Computed values

* monoclinic (P21/c) Hf0.5Zr0.5O2 with La on 12.5% of the cation sites and compensating vacancies on 3.12% of the O sites, clamped to the polar phase's (001) plane at +2% biaxial strain, in its own lowest orientation, one quasi-random Hf14Zr14La4O62 cell: HSE06 on r2SCAN+rVV10 geometries (remark: not checked against measurements; the polar phase is strongly distorted) ΔE relative to the polar Pca2_1 film -47.8 meV per formula unit
* Ba-substituted Pbca HfO₂ (antipolar orthorhombic), Ba/(all cations) = 6.25%, compensating O vacancy site fraction = 3.12%, polar-phase (111) in-plane lattice, ε_∥ = -2%, this phase in its lowest-energy epitaxial orientation, single quasirandom Hf₃₀Ba₂O₆₂ supercell: r2SCAN+rVV10 (remark: not checked against measurements) ΔE relative to the polar Pca2_1 film -40.2 meV per formula unit
* antipolar orthorhombic (Pbca) ZrO2 with La on 6.25% of the cation sites and compensating vacancies on 1.56% of the O sites, clamped to the polar phase's (001) plane at -3% biaxial strain, in its own lowest orientation, one quasi-random Zr30La2O63 cell: DFT-LDA (remark: not checked against measurements) ΔE relative to the polar Pca2_1 film -71.9 meV per formula unit
* antipolar orthorhombic (Pbca) Hf0.5Zr0.5O2 with La on 6.25% of the cation sites and Ta on 6.25% of the cation sites, clamped to the polar phase's (001) plane at +2% biaxial strain, in its own lowest orientation, one quasi-random Hf14Zr14La2Ta2O64 cell: HSE06 on r2SCAN+rVV10 geometries (remark: not checked against measurements) ΔE relative to the polar Pca2_1 film -4.8 meV per formula unit